Computed values

When InSc2O [#63] is calculated with r²SCAN, the modulus of elasticity in shear is 46 GPa and the E is 120 GPa.
When Sc4Ru3Ga [Im-3m] is calculated with r²SCAN, the mean atomic volume is 16.8 Å³ per atom.
When Hf2Sc2Li2N5 [#164] is calculated with r²SCAN, the bulk modulus B_0 is 76 GPa.
When WAlBiO6 [#14] is calculated with r²SCAN, the E_form is -2.30 eV atom⁻¹.